DFT results

HSE06+SOC gives Be2Sn2As3P (C2) a undoped Seebeck coefficient (600 K) of -18 μV/K and a undoped Seebeck coefficient (900 K) of -1 μV/K.

r2SCAN+SOC gives electrons in calcite-type ScBO3 (R-3c) a Seebeck coefficient at 300 K (doping 1e+18 per cm³) of -645 μV/K, a Seebeck coefficient at 300 K (doping 1e+19 per cm³) of -447 μV/K, a Seebeck coefficient at 300 K (doping 1e+20 per cm³) of -253 μV/K and a Seebeck coefficient at 300 K (doping 1e+21 per cm³) of -94 μV/K.